DFT results

compound & symmetry & system & functional & remark & result \\
\hline
monoclinic HfO$_2$ & #14 & selenium at the oxygen position (SeO), threefold-coordinated O site, neutral charge state, Se relaxed off-site, directionally averaged & PBEsol (partly with r2SCAN force constants) + T-matrix and Boltzmann transport & the same calculation in r2SCAN missed its lab check; the host's anharmonic force constants fit less well than usual & lattice thermal conductivity at room temperature for a defect concentration of 1 × 10¹⁷ cm⁻³ 13.1 W/(m·K); lattice thermal conductivity at room temperature for a defect concentration of 1 × 10¹⁸ cm⁻³ 13.1 W/(m·K); lattice thermal conductivity κ$_l$ (300 K, 1e19 defects/cm³) 12.8 W/(m·K); lattice heat conductivity for 1 × 10²⁰ defects per cubic centimetre at room temperature 10.5 W/(m·K); phonon thermal conductivity at room temperature and a defect density of 1 × 10²¹ cm⁻³ 5.63 W/(m·K) \\
α-Al$_2$O$_3$ & - & interstitial iron (Fe$_{i}$), charge state +3, 1 unpaired electron, free-carrier scattering neglected, defect concentration 1×10²⁰ cm⁻³, directionally averaged & HSE06 (partly with r2SCAN force constants) + T-matrix and Boltzmann transport & the same calculation in r2SCAN missed its lab check on dopants that give free carriers; the defect's scattering is probably a little low; leaves out scattering by the defect's spin or reorientation & κ$_L$ (300 K, massless defect, IFC perturbation only) 28.1 W/(m·K) \\
wurtzite GaN & P63mc & interstitial Zn, neutral, 1e20 defects/cm³, averaged over directions & PBEsol (partly with r2SCAN force constants) + T-matrix and Boltzmann transport & the same calculation in r2SCAN missed its lab check & k$_L$ (T = 300 K, boundary scattering length 20 nm) 14.0 W/(m·K); k$_L$ (T = 300 K, boundary scattering length 100 nm) 27.8 W/(m·K); k$_L$ (T = 300 K, boundary scattering length 1000 nm) 50.5 W/(m·K) \\
ZnInGaO$_4$ & #160 & germanium at the gallium position (GeGa), ordered approximant, net defect charge +1 e, 1×10²⁶ defects/m³, e-ph scattering omitted & r2SCAN + T-matrix and Boltzmann transport & this method missed its lab check on dopants that give free carriers; the defect's scattering is probably a little low; the real, disordered material conducts heat much less well & κ$_L$ ∥ c at room temperature 17.0 W/(m·K) \\